Simulation summary

At the DFT-PBEsol level, the band of the Si-O stretch of OH bonded to Hf and Si (one mode per cell) at the reacting site before the step O-HfBr3* + NH3 → O-HfBr2(NH2)* + HBr (earlier: HfBr4 binds at O-H and loses Br as HBr) on Q³ α-cristobalite SiO2(101) surface (4.9 SiOH nm⁻²) (A_cell = 1.6 nm²) (remark: not checked against measurements; less sure, as it couples to atoms that were held) shows a per-cell infrared absorption intensity for light polarized normal to the surface of 44 km/mol.